Formula & Space group & Theory & Result & measured \\
\hline
orthorhombic Ba3Sr2In3 & Immm, #71 & r2SCAN meta-GGA & average volume per atom 42.9 Å³ per atom & - \\
orthorhombic CaY4Bi5 & Immm, #71 & r2SCAN+rVV10 & λ at the reflectance dip 520 nm; dip reflectance 32 % & - \\
orthorhombic Mg3VO4 & Cmmm, #65 & r2SCAN+U & largest spin magnetic moment in an atom-centered sphere 2.20 μ_B & - \\
hexagonal CeIr5 & P6/mmm, #191 & r2SCAN meta-GGA & L* 85; a* coordinate in CIELAB color space 1; CIE 1976 b* coordinate 3; CIELAB chroma C* 4 & - \\
cubic UNpMnFe & F-43m, #216 & r2SCAN meta-GGA & average volume per atom 16.3 Å³ per atom & - \\
triclinic NbSbO4 & P-1, #2 & r2SCAN shifted to the HSE06 gap & static index of refraction (electronic only) 2.25; optical dielectric constant 5.06; refractive index n (λ = 589 nm) 2.33; Δn (long-wavelength limit) 0.100; 589 nm birefringence 0.111; Abbe number 20 & NbSbO4 (stibiocolumbite, Pna21): refractive index 2.419 (at 589 nm, middle principal value, natural mineral, may contain Ta) \\
MgTa3S6 & P6322 & r2SCAN meta-GGA & Re(ε) at 633 nm 12; imaginary part of the dielectric function at 633 nm 1.2 & - \\
orthorhombic Pd2Pt5Bi & Pbam, #55 & r2SCAN meta-GGA & heat of formation -0.04 eV/atom & - \\
monoclinic K2Y2SnS6 & C2/m, #12 & r2SCAN+rVV10 & 3p orbital population per K atom (occupied states) 6.0; DOS-weighted average of E − E_VBM over occupied K 3p states -12.71 eV; 4d orbital population per Y atom (occupied states) 1.7; 5s orbital population per Sn atom (occupied states) 1.1; DOS-weighted average of E − E_VBM over occupied Sn 5s states -7.25 eV; 5p orbital population per Sn atom (occupied states) 1.9 & - \\
cubic CuRh5S8 & F-43m, #216 & HSE06 hybrid DFT & calculated electronic band gap 0.00 eV & - \\
triclinic C11H10BrN3O & P-1, #2 & r2SCAN+rVV10 shifted to the HSE06 gap & static index of refraction (electronic only) 1.81; optical dielectric constant 3.27; refractive index n (λ = 589 nm) 1.86; Δn (long-wavelength limit) 0.447; 589 nm birefringence 0.511; Abbe number 21 & - \\
NaLi2Mg2SbO6 & C2/m & HSE06 hybrid DFT & calculated electronic band gap 5.49 eV & - \\
monoclinic Sr2CaIn2As4 & C2/m, #12 & r2SCAN+rVV10 shifted to the HSE06 gap & calculated absorption onset energy minus bandgap 0.28 eV; direct absorption edge (α = 10 μm⁻¹) 1.88 eV; 589 nm absorption coefficient due to k-conserving transitions 19 per μm; ideal solar cell efficiency for a 0.5 μm thick absorber with direct absorption only 18.9 % & - \\
rhombohedral Rb5CuP2 & R-3m, #166 & r2SCAN + spin-orbit coupling & spin-splitting energy ΔE (VB) 0.00 meV; k-linear spin-splitting coefficient of the valence band 0.00 eV Å; conduction-band spin splitting Δ_c 0.00 meV; linear spin-splitting coefficient of the conduction band 0.00 eV Å & - \\
rhombohedral BaCaSe2 & R-3m, #166 & r2SCAN+rVV10 & average atomic basin volume of barium from Bader analysis 27.4 Å³; average atomic basin volume of calcium from Bader analysis 14.5 Å³; average atomic basin volume of selenium from Bader analysis 40.4 Å³ & - \\
orthorhombic La2NiIr2 & Immm, #71 & r2SCAN meta-GGA & stiffness matrix element C11 195 GPa; stiffness matrix element C12 105 GPa; stiffness matrix element C13 79.6 GPa; stiffness matrix element C22 179 GPa; stiffness matrix element C23 77.0 GPa; stiffness matrix element C33 162 GPa & - \\
tetragonal Sc2ZrSnC & P4/mmm, #123 & r2SCAN meta-GGA & average volume per atom 18.6 Å³ per atom & - \\
K5LiGe2O7 & P21/c & r2SCAN meta-GGA & mean atoms-in-molecules (AIM) charge on K 0.84 e; mean atoms-in-molecules (AIM) charge on Li 0.89 e; mean atoms-in-molecules (AIM) charge on Ge 2.35 e; mean atoms-in-molecules (AIM) charge on O -1.40 e & - \\
monoclinic Y6GeSb2Se3 & C2/m, #12 & r2SCAN+rVV10 & interband contribution to ε_2 at 3 eV 8.9; interband contribution to ε_2 at 5 eV 8.4 & - \\
monoclinic Sr3Pt2In3 & C2/m, #12 & r2SCAN meta-GGA & average atomic basin volume of strontium from Bader analysis 21.0 Å³; average atomic basin volume of platinum from Bader analysis 29.1 Å³; average atomic basin volume of indium from Bader analysis 35.8 Å³ & - \\
tetragonal Ba2PtCu3Sb4 & P-4m2, #115 & r2SCAN meta-GGA & heat of formation -0.60 eV/atom & - \\
tetragonal Pd12Sn3Te & P4/mmm, #123 & r2SCAN meta-GGA & unscreened free-carrier plasma energy ħω_p 2.94 eV; lowest unscreened intraband plasma energy over electric-field directions 2.27 eV; lowest plasmon energy ħω_pl 21.05 eV; quasi-static Q_LSPR (−ε_1/ε_2) at 633 nm 0.17; percentage of solar radiation absorbed by an opaque slab 36 %; T_lum (film thickness 10 nm) 16 % & - \\
Pm2P3N7 & C2/c & r2SCAN meta-GGA & hole effective mass m_h* at 6° to the [10−1] axis 1.4 m₀; hole effective mass m_h* at 6° to the [101] axis 1.9 m₀; m_h* along b 3.1 m₀ & - \\
LaMn4Se8 & R-3m & r2SCAN+rVV10 & La-5d N(E_F) per eV per La atom 0.19; La-4f N(E_F) per eV per La atom 0.10; Mn-3d N(E_F) per eV per Mn atom 0.48; Se-4p N(E_F) per eV per Se atom 0.54 & - \\